Calculated properties

- Hf$_{0.5}$Zr$_{0.5}$O$_{2}$ (Pca2₁), (101) layer strained biaxially by 0%, random alloy modelled by a single Hf$_{16}$Zr$_{16}$O$_{64}$ SQS, no domain walls, long axis as 1 and polarization direction as 3, fluorite taken as the nonpolar reference: DFT (r2SCAN) (remark: not checked against measurements) piezoelectric constant d33,f of a clamped film (along its normal) -4.11 pm/V
- prereaction complex for gas-phase formation of Ti(OOH)F$_{3}$ and HF from TiF$_{4}$ and H$_{2}$O$_{2}$ by protonolysis, singlet state: PBE0-D3(BJ)//ωB97X-D3(BJ) (remark: not checked against measurements) enthalpy at 298 K relative to the separated reactants -41.3 kJ/mol
- CoSi$_{2}$ (space group Fm$\bar{3}$m), silicon vacancy migration, self-diffusion: optB86b-vdW on r2SCAN geometries (remark: not checked against measurements; an upper bound; activation energies built on it missed their lab check) migration barrier (in all three dimensions) 1.69 eV
- (0001)-oriented β-Si$_{3}$N$_{4}$ with surface concentrations of 6.0 × 10¹⁴ NH$_{2}$/cm² and 6.0 × 10¹⁴ NH/cm², O atom (in C8H11O2Si; bonded to C and Si; one of 2 alike) of the adsorbed product of the step N-H* + SiPh(OMe)3 → N-SiPh(OMe)2* + MeOH, adsorbed at a surface density of 0.67 × 10¹⁴ per cm²: r2SCAN ΔSCF on r2SCAN+rVV10 geometries (remark: its lab check passed, but had no case like this; the product may have lower forms) core-level O 1s binding energy (from the vacuum level of the adsorbate-free surface, calibrated to one measured line) 536.45 eV
- 4-layer-thick WSe$_{2}$ sheet with the atomic-plane sequence AbA BaB AcA CaC, anion positions in capital letters, lowest atomic plane first: HSE06 on r2SCAN+rVV10 geometries (remark: not checked against measurements) calculated band gap 1.66 eV
- Rh(C2H4)Cl2* → RhCl2* + C2H4* on Rh(111): harmonic transition-state theory on r2SCAN+rVV10//rev-vdW-DF2 (remark: the same calculation in rev-vdW-DF2 missed its lab check on barriers; the slab's lower magnetic state isn't used) log10 of the forward rate constant in s⁻¹ (200 °C) 8.6, log10 of the forward rate constant in s⁻¹ (300 °C) 9.2, log10 of the forward rate constant in s⁻¹ (400 °C) 9.7, log10 of the backward rate constant in s⁻¹ (300 °C, per site at unit coverages) 8.2
- Zr–O bond cleavage in ZrF$_{3}$-OZr(OH)$_{3}$ (a cluster model of ZrO$_{2}$) by OH⁻ in aqueous solution, hydrolysis reaction, 3 additional explicit waters, etchant concentration 1 mol/L: PBE0-D3(BJ)/SMD//B3LYP-D4 (remark: this method missed its lab check; the change with temperature is unreliable; the metal has fewer neighbors than in many solids, so may react far more easily than its film; the metal may hold too few waters; ωB97M-V's barriers on metals are below measured ones; forms with a further bridge, which can be much lower, were left out) log10 of the Eyring rate per bond in s⁻¹ (80 °C, 1 mol/L of etchant) 4.6
- Q³ α-cristobalite SiO$_{2}$(101) surface (4.9 SiOH nm⁻²), band of the O-H stretch of OH bonded to Hf (the 3rd highest in wavenumber of 3 such; one mode per cell) at the reacting site before the step Hf-O-H* + SiH3(NiPr2) → Hf-O-SiH3* + HNiPr2 (earlier: HfCl4 binds at O-H and loses Cl as HCl, then H2O replaces the grafted group's Cl with OH, releasing HCl (three times)), in-plane cell area of 1.6 nm²: DFT (PBEsol) (remark: not checked against measurements) infrared intensity (per cell, field normal to the surface) 23 km/mol
- Sc-doped antipolar orthorhombic Pbca Hf$_{0.5}$Zr$_{0.5}$O$_{2}$ with 6.25% Sc on the cation sites and 1.56% charge-compensating O vacancies on the O sites, lattice-matched to the polar phase's (001) plane under +2% biaxial strain, own minimum-energy orientation, cation disorder from a single Hf$_{15}$Zr$_{15}$Sc$_{2}$O$_{63}$ SQS: DFT (LDA) (remark: not checked against measurements) shortest edge of the pseudocubic cell 4.892 Å, middle edge of the pseudocubic cell 5.096 Å, longest edge of the pseudocubic cell 5.291 Å
- elementary step CH$_{3}$CH$_{2}$CH$_{3}$* + * → CH$_{3}$CH$_{2}$CH$_{2}$* + H* on θ-CuAl$_{2}$(001) with Al termination: RPBE//rev-vdW-DF2 (remark: not checked against measurements) reaction energy (each species adsorbed separately) 0.38 eV
- gas-phase reaction e + AlBr$_{3}$(CO) → AlBr$_{2}$(CO) + Br⁺ + 2e: CCSD(T)//ωB97X-D3(BJ) (remark: not checked against measurements) thermochemical threshold energy at 0 K 16.06 eV
- InGaZnO$_{4}$ (space group P2/m), $\mathrm{Al_{Zn}}$-$\mathrm{N_{O}}$, Ga and Zn ordered in rows, charge +1, spin 1/2, on the O site with 2 Ga and 2 Zn at a mean 2.03 Å, about Cs symmetry, nucleus: Zn with 4 O at 1.93 to 2.03 Å, 2.55 Å from the atom with the most spin: hybrid DFT (HSE06) quadrupole coupling eQVzz/h of ⁶⁷Zn 8.97 MHz, field-gradient asymmetry η 0.46, net spin on the atom (in its Voronoi cell) 0.015 electrons, net s spin on the atom (in its PAW sphere) -0.004 electrons, net p spin on the atom (in its PAW sphere) -0.003 electrons, net d spin on the atom (in its PAW sphere) 0.015 electrons
- a-HfO$_{2}$-coated a-SiO$_{2}$, O atom (bonded to 3 Hf at 2.02 to 2.40 Å; 3.8 Å from the defect's centre; 4.3 Å into the amorphous HfO2 from the interface) at a regular Hf atom (as a self-trapping site) (charge -1; spin moment 1 μB; 2.0 Å into the amorphous HfO2 from the interface) in a stack: r2SCAN ΔSCF on HSE06 geometries (remark: atoms' shifts narrowly missed their lab check; one small model of the interface; the mean of any spin-split line; includes a wider rearrangement of the stack) core-level O 1s binding-energy shift (relative to the mean line inside the amorphous HfO2 without the defect) -0.70 eV
- Ir adatom on Ir(1 ML)/Cu(111), pseudomorphic: DFT (PBEsol) (remark: the same calculation in r2SCAN+rVV10 missed its lab check on metal adatoms; the adatom is partly embedded, or the surface buckles under it; the added element's arrangement is assumed) adsorption energy from the free atom (negative if bound) -6.322 eV
- gaseous Ge(OH)(hfac), name: (hexafluoroacetylacetonato)(hydroxo)germanium: binary-encounter-Bethe (BEB) theory on Hartree-Fock orbitals with an ωB97M-V threshold (remark: not checked against measurements) total electron-impact ionization cross section at 70 eV 18.0 Å², total electron-impact ionization cross section at 100 eV 19.1 Å², total electron-impact ionization cross section at 200 eV 17.1 Å², total electron-impact ionization cross section at 500 eV 11.1 Å², total electron-impact ionization cross section at 1000 eV 7.03 Å²
- reaction IrO(EtCp)* → Ir(EtCp)* + O* on Ir(111): harmonic transition-state theory on RPBE//rev-vdW-DF2 log10 of the forward rate constant in s⁻¹ (200 °C) 12.9, log10 of the forward rate constant in s⁻¹ (300 °C) 13.1, log10 of the forward rate constant in s⁻¹ (400 °C) 13.1, log10 of the backward rate constant in s⁻¹ (300 °C, per site at unit coverages) 6.0
- hydroxylated m-ZrO$_{2}$($\bar{1}$11) with 4.5 bridging OH/nm², reaction O-H* + Ru(PhEt)(Et-chd) → O-Ru(PhEt)(Et-chd·H)* (Ru(PhEt)(Et-chd) = (1-ethyl-1,4-cyclohexadiene)(ethylbenzene)ruthenium), supercell area 1.33 nm², p$_{gas}$ = 10 Pa: transition-state theory on optB88-vdW//r2SCAN+rVV10 (remark: r2SCAN+rVV10 missed its lab check on sticking probabilities; a lower path may exist; with estimated vibrations) log10 of the rate constant of the reaction from the adsorbed state in s⁻¹ (250 °C) 0.5
- anatase TiO$_{2}$ supercell of 8 formula units with 2 Ti replaced by Sc and 1 O vacancy, lowest-energy config. found, stress σ = 0, s.g. P1, ideal anatase axes a ≤ b: DFT (PBEsol) (remark: not checked against measurements; the anatase cell is probably only metastable; the anatase cell is partly reconstructed) lattice constant a 3.501 Å, lattice constant b 3.698 Å, lattice constant c 10.617 Å, volume per formula unit 33.27 Å³, largest deviation of a cell angle from 90° 14.1 degrees
- intermediate species in the vapor-phase ligand exchange of Al(CH$_{3}$)$_{2}$Cl with Al(C$_{2}$H$_{5}$)$_{3}$ producing Al(C$_{2}$H$_{5}$)(CH$_{3}$)$_{2}$ and Al(C$_{2}$H$_{5}$)$_{2}$Cl, singlet state, old and new bonds both present: ωB97X-D3(BJ) Al-Cl distance (bond that the reaction forms) 2.31 Å, Al-Cl Mayer bond order (bond that the reaction forms) 0.59
- gas-phase dissociative ionization e⁻ + RhMeCl → RhCl + CH3⁺ + 2 e⁻: CCSD(T)//ωB97X-D3(BJ) (remark: not checked against measurements) thermochemical threshold energy at 0 K 12.02 eV
- the gas-phase dissociative ionization e⁻ + MoO2Cl(OMe) → MoOCl(OMe)⁺ + O + 2 e⁻: B2GP-PLYP-D3(BJ)//ωB97X-D3(BJ) (remark: not checked against measurements) thermochemical threshold energy at 0 K 14.60 eV
- sulfur atom replacing selenium in a free-standing 1T-PtSe$_{2}$ monolayer: r2SCAN+rVV10 (remark: not checked against measurements) formation energy when neutral (from α-S and solid Se) 0.00 eV
- zinc-blende SiGe, point defect $\mathrm{V_{Si}}$, an ordered alloy, charge +1, spin 1/2, about C3v symmetry, nucleus: Si with 4 Ge at 2.40 Å, 4.68 Å from the atom with the most spin, mean of 3 alike: DD-PBE0 on HSE06 geometries (remark: sensitive to the k-mesh) net spin on the atom (in its Voronoi cell) 0.000 electrons
- Zn-Si co-doped wurtzite GaN with 4.17% Zn and 4.17% Si on the cation sites, zero external stress, random alloy modelled by one Ga$_{44}$Zn$_{2}$Si$_{2}$N$_{48}$ SQS: hybrid DFT (HSE06) (remark: not checked against measurements) static permittivity perpendicular to c (at fixed strain) 9.35, static permittivity along c (at fixed strain) 10.35